According to DFT-r2SCAN, Ti3Sc2O9 (space group Cmcm) has a net magnetic moment μ of 0.00 μB/atom.
At the DFT-r2SCAN level, Sc6Si10O29 (space group P-1) shows a net magnetic moment μ of 0.00 μB/atom.
At the DFT-r2SCAN level, Ga3Mg7 (space group P6_3mc) shows a net magnetic moment μ of 0.00 μB/atom.
At the DFT-r2SCAN level, γ-copper(I) iodide (space group F-43m) shows a net magnetic moment μ of 0.00 μB/atom.
At the DFT-r2SCAN level, LiCoBeSi (space group F-43m) shows a net magnetic moment μ of 0.00 μB/atom.
At the DFT-r2SCAN level, Ti2NbRe (space group F-43m) shows a net magnetic moment μ of 0.62 μB/atom.
At the optB86b-vdW level, Ba13O12 (space group I4/m) shows a net magnetic moment μ of 0.00 μB/atom.
According to DFT-r2SCAN, BeRuGe (space group I4mm) has a net magnetic moment μ of 0.00 μB/atom.
According to DFT-HSE06, LiBe2InTe4 (space group I-42m) has a net magnetic moment μ of 0.00 μB/atom.
At the DFT-r2SCAN level, SrZnSbI (space group P-3m1) shows a net magnetic moment μ of 0.00 μB/atom.
According to DFT-r2SCAN, Zr8Al4C11 (space group R-3m) has a net magnetic moment μ of 0.00 μB/atom.
At the DFT-PBEsol level, BeThB3 (space group P4/mbm) shows a net magnetic moment μ of 0.00 μB/atom.
According to DFT-r2SCAN, Pt3Ni2 (space group C2/m) has a net magnetic moment μ of 0.59 μB/atom.
At the DFT-r2SCAN level, Mg5SiAs2 (space group R-3m) shows a net magnetic moment μ of 0.00 μB/atom.
According to r²SCAN+U, Ca2WO5 (space group Pna21) has a net magnetic moment μ of 0.00 μB/atom.
According to DFT-r2SCAN, ReNb2Ta (space group Fm-3m) has a net magnetic moment μ of 0.00 μB/atom.
According to DFT-HSE06, defect chalcopyrite cobalt thiogallate has a net magnetic moment μ of 0.00 μB/atom.
At the DFT-r2SCAN level, Be3ZnTe4 (space group I2_12_12_1) shows a net magnetic moment μ of 0.00 μB/atom.
At the revTPSS level, PdCaNa8 (space group Cmcm) shows a net magnetic moment μ of 0.00 μB/atom.
At the r²SCAN+U level, TiMnBi2O6 (space group P1) shows a net magnetic moment μ of 0.00 μB/atom.
At the DFT-r2SCAN level, calcium magnesium silicide (space group Pnma) shows a net magnetic moment μ of 0.00 μB/atom.
At the DFT-HSE06 level, Bi2Mn2CaSrH2 (space group Pmma) shows a net magnetic moment μ of 0.00 μB/atom.
According to DFT-PBEsol, NiMg (space group P4/mmm) has a net magnetic moment μ of 0.00 μB/atom.
According to DFT-r2SCAN, neodymium metaborate (space group Pbcn) (remark: 4f moments left out) has a net magnetic moment μ of 0.00 μB/atom.
According to DFT-r2SCAN, TiSc3N4 (space group Cmmm) has a net magnetic moment μ of 0.00 μB/atom.
At the r²SCANh level, Pa3InN6 (space group Ia-3) shows a net magnetic moment μ of 0.00 μB/atom.
At the DFT-HSE06 level, Pt3Ca2O8 (space group R-3m) shows a net magnetic moment μ of 0.00 μB/atom.
According to DFT-r2SCAN, LaBaO2 (space group I4_1/amd) has a net magnetic moment μ of 0.00 μB/atom.
At the DFT-r2SCAN level, ZnCu2GeO4 (space group P2/m) shows a net magnetic moment μ of 0.00 μB/atom.
According to DFT-r2SCAN, HfAlMn2SiN5 (space group P2_1) has a net magnetic moment μ of 0.00 μB/atom.
At the DFT-r2SCAN level, GeSb2Te (space group R-3m) shows a net magnetic moment μ of 0.00 μB/atom.
According to r²SCAN+rVV10, C17H50Br (space group P1) has a net magnetic moment μ of 0.00 μB/atom.